Calculated properties

| Crystal | Case | Functional | Remark | Surface-normal component of the infrared intensity per cell [km/mol] |
|---|---|---|---|---|
| α-quartz SiO$_2$(0001) (9.7 geminal silanols nm⁻²) | band of the bend of OH bonded to Si (mixed with the symmetric Si-O stretch of OH bonded to Si; the lower in wavenumber of 2 such; one mode per cell) at the reacting site after the step O-H* + HfCl4 → O-HfCl3* + HCl, cell area 1.4 nm² | r2SCAN+rVV10 | not checked against measurements; the product may have lower forms; less sure, as it couples to atoms that were held | 50 |